Simulation summary

* GdZnInSe3 (Cmcm): r²SCAN+rVV10 largest spin moment within a sphere 6.98 μB, best other order less best altermagnet -1.0 meV per magnetic atom
* Gd6IrO12 (R-3): r2SCAN meta-GGA largest spin moment within a sphere 6.83 μB
* Sc3Mn7B2 (R-3m): r2SCAN meta-GGA largest spin moment within a sphere 3.36 μB
* Cs2RuCl4F2 (I4/mmm): r²SCAN+rVV10 largest spin moment within a sphere 1.15 μB
* ScTi (Pbcm): r2SCAN meta-GGA largest spin moment within a sphere 0.63 μB, best other order less best altermagnet -12 meV per magnetic atom
* Ag2RuF6 (P4/mnc): r2SCAN meta-GGA largest spin moment within a sphere 1.13 μB, mean spin splitting in the top 1 eV of filled states 0.003 eV, mean spin splitting in the bottom 1 eV of empty states 0.005 eV, best other order less best altermagnet 0.7 meV per magnetic atom
* Ti2Cu3 (I4/mmm): r2SCAN meta-GGA largest spin moment within a sphere 0.48 μB
* NaCo2(SeO4)2(OH)·H2O (Cm): r²SCAN+U largest spin moment within a sphere 2.59 μB, best other order less best altermagnet -1.1 meV per magnetic atom
* AuCr3O8 (C2/m): r²SCAN+U largest spin moment within a sphere 2.30 μB
* CaFe4Sn6 (I-42m): r2SCAN meta-GGA largest spin moment within a sphere 2.49 μB, best other order less best altermagnet -143 meV per magnetic atom
* RbYbS2 (R-3m): r²SCAN+rVV10 largest spin moment within a sphere 0.77 μB
* MoMn4Ir (F-43m): r2SCAN meta-GGA largest spin moment within a sphere 2.39 μB, mean spin splitting in the top 1 eV of filled states 0.161 eV, mean spin splitting in the bottom 1 eV of empty states 0.18 eV, largest spin polarisation of a current 14 %, best other order less best altermagnet 17 meV per magnetic atom
* CuNiSnO4 (Imma): r²SCAN+U largest spin moment within a sphere 1.68 μB, best other order less best altermagnet -14 meV per magnetic atom
* CePd2Al8 (C2/m): r2SCAN meta-GGA largest spin moment within a sphere 0.95 μB
* Mn2(CO3)3 (P1): r²SCAN+U largest spin moment within a sphere 3.42 μB
* CoZn2Ga (Pmmn): r2SCAN meta-GGA largest spin moment within a sphere 0.68 μB